Calculated properties

formula, system, functional, remark, "E_removal (easiest site found, any ligands from the surface) [eV]"
NiAl(110) + 17.3 Cl/nm² (adsorbed on the bare surface), "removal of one surface atom as NiCl2(g), 0.92 nm² supercell", r2SCAN+rVV10, "not checked against measurements; a rebuilt layer, which a real surface needn't reach; an upper bound", 3.37